Computed values

| crystal | symmetry | case | method | remark | energy difference ΔE with respect to the Cm arrangement having 46% dissimilar-atom pairs [meV atom⁻¹] |
|---|---|---|---|---|---|
| Sn4S3Se5 | Cm | Cm order with 50% unlike pairs | LDA | doubtful: it includes the strain energy of another functional's geometry | 0.844 |
| InGaAl2Sb4 | P1 | P1 order with 58% unlike pairs | revTPSS | doubtful: it includes the strain energy of another functional's geometry | -0.353 |